Relaxed structures from a DFT study of an N vacancy near the interface of pseudomorphic Al0.5Ga0.5N on GaN(0001)

They can include metastable forms and reference structures, such as a clean host or a free molecule. Learned potentials proposed many of the starting structures, and made any amorphous part.

A periodic cell (Al40Ga120N159, charge -1), relaxed in HSE06:
319
Lattice="12.7344 0 0 0 11.0283 0 0 0 25.6158" pbc="T T T"
N 3.174 1.833 0.678
N 6.358 1.834 0.718
N 9.537 1.833 0.686
N 12.727 1.833 0.722
N 1.585 4.587 0.676
N 4.768 4.591 0.717
N 7.948 4.59 0.682
N 11.135 4.59 0.73
N 3.178 7.347 0.727
N 6.356 7.347 0.68
N 9.544 7.348 0.728
N 12.724 7.341 0.686
N 1.584 10.105 0.721
N 4.766 10.108 0.676
N 7.951 10.105 0.727
N 11.129 10.101 0.69
Ga 1.587 0.916 1.336
Ga 4.761 0.913 1.328
Ga 7.952 0.918 1.342
Ga 11.129 0.912 1.328
Ga -0.001 3.672 1.338
Ga 3.172 3.668 1.328
Ga 6.362 3.674 1.338
Ga 9.537 3.669 1.331
Ga 1.58 6.423 1.328
Ga 4.772 6.43 1.339
Ga 7.945 6.426 1.33
Ga 11.138 6.43 1.346
Ga 3.18 9.19 1.337
Ga 6.352 9.184 1.327
Ga 9.545 9.187 1.347
Ga 12.722 9.181 1.327
N 1.59 0.918 3.298
N 4.769 0.917 3.292
N 7.955 0.918 3.301
N 11.136 0.916 3.293
N 3.178 3.673 3.292
N 6.364 3.675 3.298
N 9.544 3.673 3.295
N 12.733 3.675 3.299
N 1.586 6.429 3.293
N 4.774 6.432 3.299
N 7.953 6.431 3.294
N 11.139 6.432 3.304
N 3.182 9.19 3.298
N 6.36 9.188 3.292
N 9.547 9.189 3.304
N 12.728 9.187 3.293
Ga 3.18 1.837 3.928
Ga 6.362 1.837 3.926
Ga 9.548 1.837 3.93
Ga 12.73 1.836 3.925
Ga 1.589 4.594 3.929
Ga 4.771 4.593 3.926
Ga 7.956 4.594 3.93
Ga 11.139 4.593 3.927
Ga 9.546 7.35 3.93
Ga 3.179 7.35 3.923
Ga 6.364 7.351 3.929
Ga 12.732 7.351 3.93
Ga 1.587 10.107 3.924
Ga 4.772 10.108 3.928
Ga 7.953 10.107 3.927
Ga 11.14 10.108 3.93
N 0 1.839 5.886
N 3.185 1.84 5.888
N 6.368 1.84 5.887
N 9.552 1.84 5.889
N 1.593 4.597 5.888
N 4.776 4.597 5.886
N 7.961 4.597 5.889
N 11.143 4.596 5.888
N 0 7.354 5.889
N 3.184 7.354 5.884
N 6.369 7.354 5.888
N 9.551 7.353 5.89
N 1.591 10.11 5.885
N 4.776 10.111 5.888
N 7.96 10.11 5.888
N 11.143 10.11 5.889
Ga 1.592 0.92 6.521
Ga 4.777 0.921 6.521
Ga 7.961 0.92 6.522
Ga 11.144 0.92 6.523
Ga 0 3.677 6.521
Ga 3.185 3.679 6.521
Ga 6.369 3.678 6.52
Ga 9.553 3.678 6.523
Ga 1.593 6.436 6.522
Ga 4.775 6.436 6.521
Ga 7.96 6.435 6.524
Ga 11.144 6.434 6.525
Ga 0.001 9.192 6.523
Ga 3.183 9.191 6.52
Ga 6.369 9.192 6.522
Ga 9.552 9.192 6.524
N 1.597 0.923 8.479
N 4.782 0.923 8.477
N 7.967 0.923 8.48
N 11.149 0.922 8.479
N 0.004 3.68 8.479
N 3.189 3.683 8.477
N 6.374 3.682 8.478
N 9.557 3.68 8.48
N 1.596 6.44 8.478
N 4.779 6.441 8.479
N 7.965 6.438 8.481
N 11.148 6.437 8.484
N 0.004 9.194 8.479
N 3.187 9.194 8.477
N 6.374 9.194 8.477
N 9.557 9.194 8.484
Ga 0.004 1.842 9.117
Ga 3.191 1.844 9.111
Ga 6.375 1.843 9.112
Ga 9.56 1.843 9.118
Ga 1.595 4.603 9.112
Ga 4.782 4.603 9.113
Ga 7.967 4.601 9.117
Ga 11.148 4.599 9.122
Ga 0.006 7.359 9.121
Ga 3.187 7.358 9.12
Ga 6.374 7.358 9.117
Ga 9.556 7.356 9.122
Ga 1.596 10.113 9.117
Ga 4.781 10.111 9.111
Ga 7.964 10.113 9.119
Ga 11.15 10.115 9.12
N 0.008 1.844 11.071
N 3.199 1.85 11.064
N 6.383 1.847 11.066
N 9.568 1.846 11.072
N 1.597 4.609 11.063
N 4.788 4.609 11.067
N 7.974 4.604 11.071
N 11.152 4.599 11.079
N 0.01 7.363 11.076
N 3.187 7.361 11.077
N 6.379 7.361 11.071
N 9.559 7.356 11.08
N 1.597 10.115 11.072
N 4.785 10.111 11.062
N 7.966 10.114 11.076
N 11.155 10.118 11.075
Ga 1.604 0.928 11.7
Ga 4.793 0.921 11.697
Ga 7.975 0.928 11.707
Ga 11.156 0.925 11.727
Ga 0.014 3.681 11.714
Ga 3.192 3.695 11.698
Ga 6.38 3.687 11.704
Ga 9.562 3.682 11.723
Ga 1.598 6.441 11.725
Ga 4.784 6.448 11.71
Ga 7.966 6.439 11.722
Ga 11.155 6.439 11.716
Ga 0.01 9.199 11.73
Ga 3.19 9.203 11.715
Ga 6.373 9.197 11.72
Ga 9.563 9.198 11.712
N 4.781 0.903 13.647
N 1.648 0.953 13.642
N 3.169 3.695 13.648
N 8.011 0.945 13.655
N 11.137 0.91 13.69
N 0.049 3.693 13.664
N 6.412 3.708 13.653
N 9.538 3.667 13.686
N 1.573 6.428 13.688
N 7.939 6.425 13.685
N 4.812 6.474 13.661
N 11.187 6.453 13.667
N 3.216 9.228 13.666
N 6.347 9.184 13.683
N 9.593 9.213 13.662
N 12.722 9.187 13.694
Al 3.225 1.866 14.197
Ga 0.04 1.837 14.312
Al 9.572 1.844 14.272
Ga 6.389 1.851 14.275
Al 1.603 4.604 14.272
Ga 4.791 4.617 14.278
Al 7.974 4.603 14.27
Ga 11.17 4.594 14.3
Al 0.011 7.363 14.279
Ga 3.191 7.378 14.299
Al 6.376 7.365 14.272
Ga 9.567 7.357 14.29
Ga 1.606 10.148 14.317
Al 4.781 10.121 14.27
Ga 7.973 10.12 14.286
Al 11.154 10.116 14.278
N 3.268 1.893 16.041
N 9.542 1.822 16.159
N 6.433 1.873 16.225
N 1.57 4.58 16.166
N 7.948 4.586 16.162
N 4.831 4.653 16.229
N 12.709 7.338 16.166
N 6.344 7.352 16.164
N 9.592 7.364 16.245
N 4.741 10.105 16.164
N 7.994 10.132 16.24
N 11.111 10.089 16.164
N 0.082 1.833 16.268
N 11.203 4.594 16.256
N 3.207 7.406 16.258
N 1.621 10.19 16.276
Ga 4.794 0.939 16.79
Al 7.985 0.931 16.805
Ga 11.16 0.91 16.821
Al 0.042 3.639 16.848
Ga 3.205 3.694 16.793
Al 6.387 3.697 16.799
Ga 9.559 3.668 16.815
Ga 1.584 6.431 16.82
Ga 7.954 6.435 16.813
Al 11.163 6.423 16.817
Al 4.781 6.47 16.811
Al 3.163 9.246 16.848
Ga 6.353 9.203 16.814
Al 9.56 9.192 16.812
Ga 12.732 9.198 16.825
Al 1.772 1.036 16.888
N 4.796 0.914 18.747
N 7.982 0.938 18.698
N 0.067 3.565 18.74
N 3.198 3.724 18.749
N 6.407 3.716 18.693
N 11.166 6.388 18.709
N 4.79 6.505 18.703
N 9.547 9.182 18.704
N 3.111 9.299 18.741
N 11.026 0.862 18.757
N 9.512 3.645 18.772
N 1.543 6.393 18.775
N 7.912 6.416 18.771
N 12.616 9.085 18.76
N 6.302 9.184 18.77
Al 3.165 1.847 19.146
Al 9.526 1.824 19.339
Ga 6.381 1.858 19.332
Ga 11.178 4.521 19.342
Al 1.588 4.552 19.333
Ga 4.795 4.642 19.332
Al 7.956 4.594 19.335
Ga 9.557 7.331 19.337
Al 12.705 7.305 19.342
Ga 3.144 7.407 19.337
Al 6.348 7.367 19.337
Al 4.721 10.132 19.331
Ga 7.943 10.114 19.333
Al 11.103 10.08 19.335
Ga 0.054 1.551 19.396
Ga 1.362 10.262 19.408
N 3.095 1.79 21.123
N 9.492 1.808 21.237
N 1.543 4.562 21.23
N 7.915 4.57 21.231
N 6.32 7.33 21.232
N 12.681 7.307 21.24
N 4.719 10.084 21.228
N 11.084 10.072 21.238
N 6.378 1.856 21.299
N 4.798 4.608 21.298
N 11.159 4.595 21.307
N 3.2 7.36 21.301
N 9.568 7.357 21.303
N 7.97 10.121 21.3
N 12.724 1.848 21.369
N 1.595 10.083 21.381
Ga 4.722 0.917 21.82
Ga 3.157 3.638 21.819
Al 1.566 0.899 21.855
Al 7.94 0.916 21.866
Ga 11.104 0.897 21.879
Al 6.36 3.676 21.861
Ga 9.529 3.658 21.865
Al 12.725 3.664 21.866
Ga 1.571 6.412 21.86
Al 4.764 6.43 21.86
Ga 7.934 6.422 21.863
Al 11.132 6.416 21.866
Al 3.169 9.18 21.867
Ga 6.335 9.186 21.859
Al 9.535 9.182 21.865
Ga 12.695 9.158 21.883
N 1.621 0.935 23.764
N 4.721 0.898 23.799
N 7.977 0.932 23.765
N 11.086 0.885 23.843
N 3.14 3.641 23.799
N 9.503 3.648 23.83
N 0.024 3.695 23.771
N 6.392 3.691 23.76
N 1.548 6.405 23.827
N 4.799 6.446 23.76
N 7.912 6.407 23.826
N 11.162 6.443 23.767
N 3.214 9.198 23.771
N 6.32 9.166 23.824
N 9.568 9.201 23.766
N 12.677 9.155 23.846
Al 3.167 1.829 24.39
Ga 6.352 1.834 24.373
Al 9.531 1.828 24.4
Ga 12.728 1.833 24.373
Al 1.582 4.583 24.386
Ga 4.765 4.588 24.372
Al 7.944 4.587 24.395
Ga 11.137 4.589 24.388
Ga 3.178 7.347 24.386
Al 6.35 7.345 24.392
Ga 9.543 7.346 24.387
Al 12.718 7.336 24.4
Ga 1.585 10.103 24.372
Al 4.759 10.106 24.386
Ga 7.949 10.105 24.385
Al 11.121 10.096 24.405

A periodic cell (Al40Ga120N159, charge -2, net moment 1 μB), relaxed in HSE06:
319
Lattice="12.7344 0 0 0 11.0283 0 0 0 25.6158" pbc="T T T"
N 0.008 1.834 0.714
N 3.188 1.83 0.672
N 6.377 1.833 0.721
N 9.557 1.831 0.667
N 1.593 4.585 0.669
N 4.783 4.589 0.722
N 7.963 4.589 0.675
N 11.152 4.59 0.712
N 0.004 7.344 0.676
N 3.192 7.343 0.725
N 6.372 7.345 0.678
N 9.559 7.349 0.719
N 1.601 10.104 0.714
N 4.783 10.102 0.681
N 7.968 10.105 0.721
N 11.146 10.107 0.669
Ga 1.602 0.914 1.335
Ga 4.776 0.911 1.328
Ga 7.973 0.917 1.34
Ga 11.145 0.912 1.325
Ga 0.009 3.672 1.339
Ga 3.182 3.666 1.325
Ga 6.378 3.673 1.343
Ga 9.554 3.667 1.323
Ga 1.591 6.421 1.327
Ga 4.787 6.428 1.345
Ga 7.961 6.425 1.329
Ga 11.153 6.429 1.338
Ga 0.001 9.184 1.321
Ga 3.193 9.186 1.339
Ga 6.37 9.181 1.332
Ga 9.564 9.19 1.34
N 1.595 0.918 3.293
N 4.775 0.916 3.289
N 7.963 0.918 3.296
N 11.143 0.916 3.286
N 0.003 3.675 3.295
N 3.183 3.672 3.287
N 6.371 3.675 3.298
N 9.551 3.673 3.285
N 1.592 6.428 3.288
N 4.78 6.431 3.3
N 7.959 6.43 3.289
N 11.146 6.431 3.295
N 0 9.187 3.285
N 3.187 9.188 3.296
N 6.368 9.186 3.291
N 9.555 9.189 3.296
Ga 0.001 1.835 3.925
Ga 3.185 1.836 3.929
Ga 6.368 1.835 3.928
Ga 9.554 1.837 3.93
Ga 1.594 4.593 3.93
Ga 4.775 4.592 3.928
Ga 7.962 4.593 3.93
Ga 11.143 4.592 3.926
Ga 3.184 7.35 3.927
Ga 9.552 7.35 3.926
Ga 0.002 7.351 3.928
Ga 6.37 7.35 3.933
Ga 1.592 10.107 3.925
Ga 4.777 10.107 3.931
Ga 7.96 10.107 3.928
Ga 11.146 10.108 3.929
N 3.18 1.839 5.888
N 6.362 1.839 5.887
N 9.547 1.84 5.887
N 12.73 1.839 5.885
N 1.589 4.597 5.888
N 4.771 4.596 5.887
N 7.955 4.597 5.888
N 11.139 4.597 5.885
N 3.18 7.354 5.887
N 6.364 7.354 5.891
N 9.547 7.354 5.885
N 12.732 7.354 5.886
N 1.589 10.111 5.885
N 4.772 10.111 5.889
N 7.954 10.111 5.887
N 11.139 10.111 5.886
Ga 1.587 0.92 6.524
Ga 4.771 0.92 6.526
Ga 7.954 0.92 6.524
Ga 11.139 0.921 6.523
Ga 3.18 3.677 6.525
Ga 6.362 3.677 6.526
Ga 9.547 3.679 6.523
Ga 12.73 3.678 6.524
Ga 1.589 6.436 6.525
Ga 4.77 6.434 6.527
Ga 7.955 6.435 6.525
Ga 11.139 6.436 6.523
Ga 3.179 9.192 6.526
Ga 6.363 9.192 6.527
Ga 9.546 9.192 6.524
Ga 12.732 9.192 6.523
N 1.584 0.924 8.484
N 4.767 0.923 8.484
N 7.948 0.923 8.485
N 11.134 0.924 8.481
N 3.177 3.68 8.482
N 6.358 3.68 8.486
N 9.542 3.682 8.48
N 12.727 3.682 8.484
N 1.586 6.44 8.483
N 4.767 6.437 8.488
N 7.951 6.439 8.483
N 11.136 6.441 8.483
N 3.176 9.195 8.487
N 6.358 9.195 8.486
N 9.542 9.195 8.484
N 12.729 9.196 8.48
Ga 3.176 1.843 9.12
Ga 6.355 1.842 9.124
Ga 9.541 1.845 9.114
Ga 12.725 1.843 9.119
Ga 1.587 4.602 9.117
Ga 4.765 4.599 9.125
Ga 7.95 4.601 9.118
Ga 11.132 4.602 9.117
Ga 3.175 7.359 9.126
Ga 6.36 7.358 9.121
Ga 9.542 7.357 9.121
Ga 12.729 7.36 9.119
Ga 1.583 10.114 9.122
Ga 4.767 10.115 9.125
Ga 7.949 10.113 9.122
Ga 11.137 10.113 9.116
N 3.171 1.847 11.077
N 6.346 1.844 11.086
N 9.534 1.849 11.069
N 12.717 1.847 11.079
N 1.587 4.607 11.073
N 4.757 4.6 11.087
N 7.945 4.605 11.076
N 11.124 4.608 11.075
N 3.17 7.363 11.089
N 6.356 7.361 11.079
N 9.535 7.36 11.082
N 12.727 7.366 11.077
N 1.577 10.118 11.082
N 4.763 10.12 11.086
N 7.943 10.115 11.083
N 11.134 10.114 11.072
Ga 1.579 0.929 11.711
Ga 4.753 0.927 11.733
Ga 7.944 0.928 11.708
Ga 11.12 0.923 11.707
Ga 3.166 3.678 11.729
Ga 6.354 3.685 11.713
Ga 9.534 3.685 11.715
Ga 12.722 3.694 11.696
Ga 1.577 6.442 11.724
Ga 4.764 6.441 11.715
Ga 7.944 6.441 11.722
Ga 11.134 6.449 11.71
Ga 3.168 9.203 11.724
Ga 6.351 9.197 11.725
Ga 9.541 9.2 11.71
Ga 12.724 9.201 11.729
N 0.013 3.725 13.641
N 4.716 0.913 13.706
N 7.967 0.946 13.661
N 11.079 0.906 13.665
N 1.597 0.954 13.663
N 3.135 3.658 13.701
N 6.38 3.703 13.668
N 9.504 3.673 13.681
N 1.548 6.429 13.69
N 7.916 6.426 13.691
N 4.792 6.456 13.67
N 11.164 6.475 13.664
N 3.192 9.226 13.682
N 6.322 9.18 13.693
N 9.569 9.22 13.664
N 12.7 9.193 13.698
Ga 12.697 1.866 14.24
Al 3.144 1.838 14.305
Ga 6.349 1.848 14.288
Al 9.528 1.85 14.261
Al 1.575 4.607 14.271
Ga 4.757 4.6 14.294
Al 7.941 4.604 14.271
Ga 11.128 4.618 14.276
Ga 3.172 7.365 14.291
Al 6.351 7.358 14.277
Ga 9.541 7.368 14.286
Al 12.726 7.373 14.282
Ga 1.579 10.146 14.325
Al 4.759 10.117 14.281
Ga 7.949 10.121 14.287
Al 11.131 10.121 14.273
N 3.096 1.806 16.219
N 9.485 1.839 16.151
N 6.373 1.859 16.241
N 12.677 1.914 16.159
N 1.548 4.588 16.162
N 7.907 4.587 16.164
N 11.142 4.652 16.227
N 6.322 7.335 16.172
N 3.204 7.374 16.239
N 9.568 7.388 16.241
N 12.703 7.363 16.178
N 4.739 10.094 16.17
N 7.981 10.135 16.243
N 11.109 10.103 16.164
N 4.781 4.604 16.251
N 1.613 10.189 16.299
Ga 4.746 0.91 16.823
Al 7.949 0.932 16.806
Ga 11.1 0.933 16.798
Ga 3.145 3.659 16.839
Al 6.358 3.68 16.809
Ga 9.529 3.688 16.804
Al 12.707 3.719 16.793
Ga 1.578 6.437 16.819
Al 4.768 6.431 16.815
Ga 7.944 6.437 16.812
Al 11.144 6.469 16.811
Al 3.188 9.2 16.833
Ga 6.353 9.188 16.819
Al 9.559 9.211 16.809
Al 1.464 1.013 16.895
Ga 0.003 9.221 16.857
N 8.008 0.943 18.696
N 11.079 0.912 18.746
N 6.409 3.684 18.701
N 12.718 3.799 18.672
N 4.831 6.39 18.706
N 11.186 6.508 18.701
N 3.325 9.09 18.695
N 9.614 9.226 18.7
N 4.814 0.876 18.769
N 3.127 3.561 18.791
N 9.513 3.676 18.762
N 1.577 6.401 18.774
N 7.941 6.416 18.77
N 0.057 9.239 18.801
N 6.373 9.155 18.776
Ga 0.108 1.846 19.113
Ga 6.401 1.836 19.337
Al 9.557 1.847 19.327
Ga 4.77 4.54 19.338
Al 1.573 4.567 19.326
Al 7.952 4.594 19.333
Ga 11.137 4.644 19.33
Ga 3.218 7.305 19.346
Al 6.367 7.329 19.334
Al 0.034 7.394 19.335
Ga 9.569 7.381 19.335
Al 4.794 10.078 19.337
Ga 7.994 10.118 19.331
Al 11.189 10.133 19.328
Al 3.167 1.649 19.362
Ga 1.858 10.271 19.372
N 0.075 1.836 21.206
N 9.53 1.818 21.223
N 1.568 4.564 21.222
N 7.929 4.569 21.228
N 6.343 7.318 21.23
N 12.711 7.321 21.228
N 4.759 10.069 21.237
N 11.126 10.084 21.224
N 3.167 1.804 21.253
N 6.415 1.845 21.303
N 4.815 4.591 21.301
N 11.177 4.61 21.294
N 3.233 7.34 21.312
N 9.591 7.369 21.299
N 8.006 10.122 21.297
N 1.648 10.078 21.372
Al 1.608 0.891 21.845
Ga 11.176 0.92 21.812
Al 0.017 3.648 21.817
Ga 4.782 0.893 21.865
Al 7.984 0.916 21.861
Ga 3.178 3.653 21.854
Al 6.382 3.666 21.865
Ga 9.551 3.666 21.855
Ga 1.59 6.412 21.858
Al 4.794 6.413 21.866
Ga 7.962 6.422 21.86
Al 11.161 6.431 21.858
Ga 0.011 9.173 21.853
Al 3.209 9.162 21.883
Ga 6.376 9.173 21.86
Al 9.577 9.195 21.858
N 0.042 3.681 23.731
N 1.634 0.932 23.754
N 4.755 0.887 23.826
N 8.007 0.931 23.758
N 11.124 0.897 23.794
N 3.158 3.648 23.821
N 6.413 3.687 23.761
N 9.525 3.65 23.817
N 1.565 6.402 23.822
N 4.825 6.439 23.763
N 7.937 6.406 23.821
N 11.187 6.446 23.756
N 3.243 9.19 23.779
N 6.35 9.16 23.823
N 9.598 9.205 23.756
N 12.704 9.158 23.826
Ga 0.016 1.832 24.372
Al 3.187 1.825 24.385
Ga 6.385 1.831 24.384
Al 9.565 1.828 24.38
Al 1.592 4.58 24.381
Ga 4.788 4.585 24.385
Al 7.966 4.585 24.392
Ga 11.161 4.587 24.369
Al 0.005 7.343 24.391
Ga 3.2 7.337 24.388
Al 6.375 7.34 24.394
Ga 9.568 7.35 24.381
Ga 1.607 10.101 24.367
Al 4.787 10.095 24.399
Ga 7.978 10.105 24.383
Al 11.152 10.106 24.381
